Simulation summary

formula & case & functional & remark & result \\
\hline
gaseous PH(tBu) & name: (tert-butyl)hydridophosphorus & binary-encounter-Bethe (BEB) theory on G0W0 levels//ωB97X-D3(BJ) & not checked against measurements & total electron-impact ionization cross section at 70 eV 16.1 Å²; total electron-impact ionization cross section at 100 eV 15.3 Å²; total electron-impact ionization cross section at 200 eV 11.8 Å²; total electron-impact ionization cross section at 500 eV 6.74 Å²; total electron-impact ionization cross section at 1000 eV 4.04 Å² \\
reaction NiCl2* + H* → NiCl* + HCl* on Ni-terminated δ-Ni2Si(100) (axes b < a < c) precovered with 11.5 H per nm² & supercell area of 1.05 nm² & RPBE//rev-vdW-DF2 & this method puts whole depositions too far uphill; an adsorbed state may be short-lived & reaction energy (each species adsorbed separately) -0.24 eV \\